Crystal, Case, Functional, Remark, Result
Zr(CH2)(CH3) adsorbed on Si-terminated ZrSi2(021) (axes c < a < b), -, rev-vdW-DF2, -, "d(Zr_ads–Si_surf), shortest 2.58 Å; shortest zirconium-zirconium bond from adsorbate to surface 3.34 Å; d(C_ads–Si_surf), shortest 1.89 Å; d(C_ads–Zr_surf), shortest 2.54 Å; d(H_ads–Zr_surf), shortest 2.31 Å; d_max(Zr-C) within the adsorbate 2.28 Å"
Zr(NEtMe)4 adsorbed on bare C54-TiSi2(001), molecularly adsorbed at 0.64 per nm², rev-vdW-DF2, "the thin slab distorts; the surface is metastable, as it has a lower form; a bond of the surface opens", length of the shortest adsorbate-to-surface Zr-Si bond 2.71 Å